Calculated properties

rev-vdW-DF2//r2SCAN+rVV10 run on bare W(110) slab, reaction [C4H7O]* + Mo(PhEt)2 → [C4H7O]Mo(PhEt)* + PhEt (Mo(PhEt)2 = bis(ethylbenzene)molybdenum) at a full inhibitor layer of butanal (bound by butanal → C4H7O* + ½ H2; 4.0 per nm²), surface cell area 1.48 nm² (remark: not checked against measurements; a structure isn't fully relaxed; from a constrained structure, not a true saddle) finished: apparent activation energy relative to the separated reactants = 1.48 eV, surface reaction barrier starting from the adsorbed state = 2.15 eV
r2SCAN run on amorphous indium-zinc oxide (1:1 In:Zn), O atom (bonded to 1 In and 3 Zn at 1.95 to 2.11 Å), pristine structure from quench run 4 (remark: such values missed their lab check; a learned potential made the glass) finished: nuclear quadrupole coupling constant C_Q of ¹⁷O = -2.52 MHz, electric field gradient asymmetry parameter = 0.87